YMg<sub>5</sub> [Cmmm, #65], +3.6% shear strain between [001] and [100] by revTPSS → N(E) within ~0.2 eV of E<sub>F</sub> 0.589 states/eV per atom, strain energy per atom 3.304 meV/atom, shear component of the stress tensor 1.228 GPa
RuV<sub>2</sub> [I4/mmm, #139] by DFT-LDA → lowest zone-center optical phonon frequency (negative if imaginary) 200.0 cm^-1
ordered NbAs<sub>0.5</sub>P<sub>0.5</sub> [R3m, #160] by GGA-PBEsol (remark: without LO-TO splitting) → maximum zone-center phonon frequency (no LO-TO splitting) 386 cm^-1
Ca<sub>2</sub>Ba<sub>2</sub>Li<sub>4</sub>Sb<sub>3</sub>As [Cm, #8] by GGA-PBEsol (remark: doubtful: it relaxed to a cell whose proportions differ from the given one's by over 8%) → V/N 25.9 Å³/atom
TiAg<sub>2</sub>BeSe<sub>4</sub> [I-4, #82], at 1 GPa by r²SCAN → calculated minimum direct band gap 1.601 eV
Mg<sub>3</sub>N<sub>2</sub> [R-3c, #167], -0.5% uniaxial strain along [0001] by PET-MAD-S 1.6+D3(BJ) (machine-learned potential) → direction-averaged lattice contribution to the thermal conductivity at 300 K 16.19 W/m-K, κ<sub>L</sub> perpendicular to c at 300 K 15.49 W/m-K, κ<sub>L</sub>,c(300 K) 17.57 W/m-K, isotropic average of the lattice thermal conductivity tensor at 300 K in the absence of isotopic disorder 16.86 W/m-K
MgAgCaSi<sub>2</sub> [I-4m2, #119], on the lattice of CaAgZnSi2 by HSE (remark: without LO-TO splitting) → maximum zone-center phonon frequency (no LO-TO splitting) 522 cm^-1
Mg3AlGaSe6 [R3m], -1.5% uniaxial strain along [1-100] by rVV10 → lowest zone-center optical phonon frequency (negative if imaginary) 20.27 cm^-1